First-principles data

According to r²SCAN-D4/SMD//B3LYP-D4, the aqueous cleavage of the Si-O bond of SiF-O at a bridgehead of the cage Si(OSiH2O)3SiH (a cluster model of SiO2) by H3PO4 (3 further explicit waters, etchant at 1 mol/L, associative path) (remark: this method missed its lab check) has a Gibbs energy of activation at 25 °C taken as the largest increase from the reactants or any preceding minimum of 57.8 kJ/mol and a lg(k/s⁻¹) per bond from Eyring theory at 25 °C and c(etchant) = 1 mol/L of 2.7.
At the PBE0-D3(BJ)/SMD//B3LYP-D4 level, Si–N bond cleavage in Si(CH₃)(NH₂)₂-NHSiH₃ (SiCN cluster model) by OH⁻ and N(CH₃)₄⁺ in aqueous solution (explicit solvation by 3 extra waters, 1 molar etchant in preassociated form, associative channel) (remark: this method missed its lab check; ωB97M-V's Si-N barriers are far below those from measured etch rates) shows a Gibbs energy of activation at 25 °C taken as the largest increase from the reactants or any preceding minimum of 71.5 kJ/mol and a log₁₀(k_TST/s⁻¹) per bond (25 °C, [preassociated etchant] = 1 M) of 0.3.
According to ωB97M-V/C-PCM//B3LYP-D4, the aqueous cleavage of the Si-N bond of the silicon-rich nitride cluster model Si(SiH₃)₂(NH₂)-NHSiH₃ by HF (with 3 extra explicit water molecules and 1 M etchant, via an associative route) (remark: this method missed its lab check; probably overstates the barrier, as another protonated group would leave first; a lower path may exist; ωB97M-V's Si-N barriers are far below those from measured etch rates) has a Gibbs energy of activation at 25 °C taken as the largest increase from the reactants or any preceding minimum of 68.9 kJ/mol and a lg(k/s⁻¹) per bond from Eyring theory at 25 °C and c(etchant) = 1 mol/L of 0.7.
According to PBE0-D3(BJ)/SMD//B3LYP-D4, the aqueous oxidation of the Ge-H bond of GeH3-H by peracetic acid with HF (microsolvated by 3 additional waters, 1 M etchant with its components preassociated, oxidation in a single step) (remark: this method missed its lab check; B3LYP-D4 and ωB97M-V disagree, so the saddle may be misplaced; ωB97M-V's barriers for Ge and SiGe are far above those from measured etch rates) has a Gibbs energy of activation at 25 °C taken as the largest increase from the reactants or any preceding minimum of 104.4 kJ/mol and a log₁₀(k_TST/s⁻¹) per bond (25 °C, [preassociated etchant] = 1 M) of -5.5.
According to LC-ωPBE-D3(BJ)/SMD//B3LYP-D4, B-O bond cleavage in BF₂-OSi(OH)₃ (a borosilicate glass cluster model) by F⁻ in aqueous solution (with 3 extra explicit water molecules and 1 M etchant, via an associative route) (remark: this method missed its lab check; the vibrations don't confirm a saddle) has a Gibbs free energy of activation ΔG‡ at 25 °C for the greatest climb from the reactants or any previously reached minimum (whether or not on the path) of 96.6 kJ/mol and a lg(k/s⁻¹) per bond from Eyring theory at 25 °C and c(etchant) = 1 mol/L of -4.1.
At the PBE0-D3(BJ)/SMD//B3LYP-D4 level, the aqueous-phase oxidation of GeH₂(SiH₃)-SiH₃ (a model cluster for SiGe) with H₂O₂ at the Ge-Si bond (4 extra explicit H2O, [etchant] = 1 M, one-step oxidation, not the lowest path found) (remark: this method missed its lab check; ωB97M-V's barriers for Ge and SiGe are far above those from measured etch rates) shows a Gibbs energy of activation at 25 °C taken as the largest increase from the reactants or any preceding minimum of 120.7 kJ/mol.
According to LC-ωPBE-D3(BJ)/SMD//B3LYP-D4, Si-Si oxidation in the SiH₂(SiH₃)-SiH₃ silicon cluster model by H₂O₂(aq) (extra explicit H2O: 6, etchant: 1 mol/L, reaction type: multistep oxidation) (remark: this method missed its lab check) has a Gibbs energy of activation at 25 °C taken as the largest increase from the reactants or any preceding minimum of 144.3 kJ/mol and a lg(k/s⁻¹) per bond from Eyring theory at 25 °C and c(etchant) = 1 mol/L of -12.5.
According to ωB97M-V/C-PCM//B3LYP-D4, the aqueous cleavage of the Si-N bond of SiCl(OH)2-NHSiH3 (a cluster model of nitride with leftover Cl) by HF with H3PO4 (with 3 extra waters treated explicitly, 1 mol L⁻¹ preassembled etchant, via an associative path other than the lowest path identified) (remark: this method missed its lab check; ωB97M-V's Si-N barriers are far below those from measured etch rates) has a Gibbs energy of activation at 25 °C taken as the largest increase from the reactants or any preceding minimum of 52.1 kJ/mol.
According to ωB97M-V/SMD//B3LYP-D4, aqueous-phase Si–C scission by OH⁻ in the SiF₃-CH₂CH₂SiH₃ cluster model of SiC or SiCO (with 3 extra explicit water molecules and 1 M etchant, via an associative route) (remark: this method missed its lab check) has a Gibbs energy of activation at 25 °C taken as the largest increase from the reactants or any preceding minimum of 142.3 kJ/mol, a lg(k/s⁻¹) per bond from Eyring theory at 25 °C and c(etchant) = 1 mol/L of -12.1 and a log_10 of the per-bond second-order Eyring rate constant (M⁻¹ s⁻¹) at 25 °C in the dilute limit of -3.0.
At the ωB97M-V/SMD//B3LYP-D4 level, the cleavage of the Si–Ge bond by aqueous OH⁻ in the Si(GeH₃)(SiH₃)(OH)-GeH₃ cluster model of SiGe (3 extra explicit H2O, [etchant] = 1 M, direct, adduct-free alternative to the lowest pathway found) (remark: this method missed its lab check; ωB97M-V's barriers for Ge and SiGe are far above those from measured etch rates) shows a Gibbs energy of activation at 25 °C taken as the largest increase from the reactants or any preceding minimum of 57.9 kJ/mol.
At the LC-ωPBE-D3(BJ)/SMD//B3LYP-D4 level, F⁻-induced Ge–O bond scission in the SiGe model cluster Ge(SiH₃)₃-OH in water (microsolvated by 3 extra waters, 1 mol/L etchant, associative route, not the most favorable path found) (remark: this method missed its lab check; rough, as a constrained structure stands in for a saddle) shows a Gibbs energy of activation at 25 °C taken as the largest increase from the reactants or any preceding minimum of 88.1 kJ/mol.
At the PBE0-D3(BJ)/SMD//B3LYP-D4 level, the cleavage of the Si–O bond by aqueous OH⁻ in the Si(OH)F₂-OSiH₃ cluster model of SiO₂ (with 4 extra explicit water molecules and 1 M etchant, via an associative route) (remark: this method missed its lab check) shows a Gibbs energy of activation at 25 °C taken as the largest increase from the reactants or any preceding minimum of 56.5 kJ/mol and a lg(k/s⁻¹) per bond from Eyring theory at 25 °C and c(etchant) = 1 mol/L of 2.9.
At the ωB97M-V/C-PCM//B3LYP-D4 level, the aqueous cleavage of the Si-O bond of Si(C(CH3)3)(CH3)2-OSiH3 (a cluster model of a silylated oxide or low-k film) by HF (microsolvated by 3 additional H2O, c(etchant) = 1 mol/L, direct path without an adduct) (remark: this method missed its lab check) shows a Gibbs energy of activation at 25 °C taken as the largest increase from the reactants or any preceding minimum of 132.3 kJ/mol and a lg(k/s⁻¹) per bond from Eyring theory at 25 °C and c(etchant) = 1 mol/L of -10.4.
At the LC-ωPBE-D3(BJ)/SMD//B3LYP-D4 level, the reaction of HF with ScCl₂(H₂O)–NHSc(OH)₂(H₂O) (model compound for ScN) that cleaves the Sc–N linkage in aqueous solution (with 3 extra explicit water molecules and 1 M etchant, route where the new group first attaches to the metal) (remark: this method missed its lab check; the metal has fewer neighbors than in many solids, so may react far more easily than its film; the metal may hold too few waters; ωB97M-V's barriers on metals are below measured ones; forms with a further bridge, which can be much lower, were left out) shows a Gibbs energy of activation at 25 °C taken as the largest increase from the reactants or any preceding minimum of 63.6 kJ/mol and a lg(k/s⁻¹) per bond from Eyring theory at 25 °C and c(etchant) = 1 mol/L of 1.7.
At the PBE0-D3(BJ)/SMD//B3LYP-D4 level, the aqueous cleavage of the Si-O bond of Si(OH)3-OSi(OSiH3)3 (a cluster model of SiO2) by H3PO4 (3 further explicit waters, etchant at 1 mol/L, associative path) (remark: this method missed its lab check) shows a Gibbs energy of activation at 25 °C taken as the largest increase from the reactants or any preceding minimum of 71.0 kJ/mol and a lg(k/s⁻¹) per bond from Eyring theory at 25 °C and c(etchant) = 1 mol/L of 0.4.
At the LC-ωPBE-D3(BJ)/SMD//B3LYP-D4 level, HF attack on a Ge(OH)₃-OSiH₃ cluster representing oxidized SiGe with Ge–O bond rupture in aqueous medium (microsolvated by 4 extra waters, 1 mol/L etchant, associative route, not the most favorable path found) (remark: this method missed its lab check) shows a Gibbs energy of activation at 25 °C taken as the largest increase from the reactants or any preceding minimum of 44.4 kJ/mol.
At the ωB97M-V/SMD//B3LYP-D4 level, the aqueous-phase oxidation of InCl₂(H₂O)-PH₂ (a model cluster for InP) with Br₂ at the In-P bond (with 3 more explicit water molecules and 1 mol dm⁻³ etchant, oxidation in more than one step, not the most favourable route found) (remark: this method missed its lab check; rough, as a constrained structure stands in for a saddle; the metal has fewer neighbors than in many solids, so may react far more easily than its film; the metal may hold too few waters; ωB97M-V's barriers on metals are below measured ones) shows a Gibbs energy of activation at 25 °C taken as the largest increase from the reactants or any preceding minimum of 19.5 kJ/mol.
According to r²SCAN-D4/SMD//B3LYP-D4, the oxidation of the Ge–H bond in the Ge cluster model GeH(GeH₃)(OH)-H by H₂O₂ in aqueous solution (3 extra explicit H2O, [etchant] = 1 M, one-step oxidation, not the lowest path found) (remark: this method missed its lab check; ωB97M-V's barriers for Ge and SiGe are far above those from measured etch rates) has a Gibbs energy of activation at 25 °C taken as the largest increase from the reactants or any preceding minimum of 81.7 kJ/mol.
According to ωB97M-V/SMD//B3LYP-D4, the reaction of H₃PO₄ with Zr(OH)₃–OZr(OH)₃ (model compound for ZrO₂) that cleaves the Zr–O linkage in aqueous solution (pathway other than the lowest located, new ligand first coordinates at the metal center, 4 additional waters treated explicitly, 1 molar etchant) (remark: this method missed its lab check; the metal has fewer neighbors than in many solids, so may react far more easily than its film; the metal may hold too few waters; ωB97M-V's barriers on metals are below measured ones; forms with a further bridge, which can be much lower, were left out) has a Gibbs energy of activation at 25 °C taken as the largest increase from the reactants or any preceding minimum of 65.3 kJ/mol.
According to ωB97M-V/SMD//B3LYP-D4, the aqueous cleavage of the Si-N bond of Si(NHSiH3)(NH2)2-NH2 (a cluster model of silicon nitride) by HF with HCl (3 further explicit waters, etchant at 1 mol/L, its parts already together, associative path) (remark: this method missed its lab check; ωB97M-V's Si-N barriers are far below those from measured etch rates) has a Gibbs energy of activation at 25 °C taken as the largest increase from the reactants or any preceding minimum of 30.3 kJ/mol and a log₁₀(k_TST/s⁻¹) per bond (25 °C, [preassociated etchant] = 1 M) of 7.5.
According to ωB97M-V/C-PCM//B3LYP-D4, the reaction of HF with Al(OH)₂(H₂O)–AsH₂ (model compound for AlAs) that cleaves the Al–As linkage in aqueous solution (3 extra explicit H2O, [etchant] = 1 M, direct, adduct-free alternative to the lowest pathway found) (remark: this method missed its lab check; the metal has fewer neighbors than in many solids, so may react far more easily than its film; the metal may hold too few waters; ωB97M-V's barriers on metals are below measured ones) has a Gibbs energy of activation at 25 °C taken as the largest increase from the reactants or any preceding minimum of 58.7 kJ/mol.
According to ωB97M-V/SMD//B3LYP-D4, the reaction Si(OH)₃-SiH(SiH₃)₂ + HF₂⁻ (Si-Si cleavage, aqueous, Si cluster model) (with 3 extra explicit water molecules and 1 M etchant, via an associative route) (remark: this method missed its lab check) has a Gibbs energy of activation at 25 °C taken as the largest increase from the reactants or any preceding minimum of 46.0 kJ/mol, a lg(k/s⁻¹) per bond from Eyring theory at 25 °C and c(etchant) = 1 mol/L of 4.7 and a log_10 of the per-bond second-order Eyring rate constant (M⁻¹ s⁻¹) at 25 °C in the dilute limit of 4.7.
According to ωB97M-V/C-PCM//B3LYP-D4, Si-O bond breaking by acid hydrolysis (H₃O⁺, aqueous) in the SiF₃-OSi(OH)₃ cluster model of SiO₂ (with 1 more explicit water and 1 M etchant, adduct-forming associative path) (remark: this method missed its lab check; a lower path may exist; with so few waters the barrier may be far off) has a Gibbs energy of activation at 25 °C taken as the largest increase from the reactants or any preceding minimum of 113.5 kJ/mol and a lg(k/s⁻¹) per bond from Eyring theory at 25 °C and c(etchant) = 1 mol/L of -7.1.
According to LC-ωPBE-D3(BJ)/SMD//B3LYP-D4, the aqueous cleavage of the Si-Si bond of Si(OH)F-Si on an edge of a ten-atom cage cut from silicon and capped with H, as on a (100) face (a cluster model of silicon) by acid hydrolysis with H3O⁺ (3 extra explicit H2O, [etchant] = 1 M, direct, adduct-free alternative to the lowest pathway found) (remark: this method missed its lab check; probably too high, as the hydronium must stay beside the bond) has a Gibbs energy of activation at 25 °C taken as the largest increase from the reactants or any preceding minimum of 145.5 kJ/mol.